DFT results

We ran DFT (PBEsol) on VGeSn [Fdd2, #43] and found that its computed band-gap energy is 0.0 eV.
When a (1 1 0)-oriented MgZnO2 surface [P4/mmm, #123] (10.7-Å-thick slab) is calculated with DFT (PBEsol) (remark: doubtful: it includes the strain energy of another functional's geometry), the surface energy is 0.9 J/m^2.